{"compound": "Nb₂WReSe₈", "space_group": "Pmm2", "method": "DFT-r2SCAN", "electronic DOS in a window of about ±0.4 eV centered on the Fermi energy [states/eV per atom]": 0.368, "spin polarization around the Fermi energy [%]": -23.63, "maximum spin magnetic moment on a single atom [μ_B]": 0.470}
{"compound": "Fe8Co4GaGe3", "space_group": "P-43m", "method": "HISS", "remark": "doubtful", "volume [Å³ per atom]": 12.9}